First-principles data

YGaAl2N4 (C2/m), +1% uniaxial strain along [100], other dimensions held by r²SCAN → effective mass of electrons 0.48 mₑ
BiInGa₂O₆ (P3̄m1) by PBEsol → effective mass of electrons 0.24 mₑ
SnSi5C6 (P3m1) by PBE → effective mass of electrons 0.42 mₑ
ScInN2 (R-3m) by LDA → effective mass of electrons 0.72 mₑ
SrCaTi₂O₆ (Cmcm) by revPBE (remark: doubtful) → effective mass of electrons 0.69 mₑ
GeSi₂ (I4̄m2) by GFN1-xTB (tight binding) (remark: doubtful) → effective mass of electrons 0.32 mₑ
TaNbO₅ (Pm), +2% [001] uniaxial strain, lateral dimensions fixed by PBEsol (remark: doubtful) → effective mass of electrons 0.70 mₑ
GaTe, 2D sheet, both in-plane lattice constants changed by -0.75% by PBE+D3(BJ) → effective mass of electrons 0.28 mₑ
GaBP2 (P-4m2) by r²SCAN → effective mass of electrons 0.26 mₑ
YScInN₃ (P3m1) by LDA → effective mass of electrons 0.48 mₑ
SrPbTi₂O₆ (P4/mmm), (001) plane strained biaxially by +0.75% by r²SCAN (remark: doubtful: the result may have an error that comes from the set-up or the analysis) → effective mass of electrons 0.68 mₑ
NaLi₂F₃ (I4/mmm) by rSCAN → effective mass of electrons 0.72 mₑ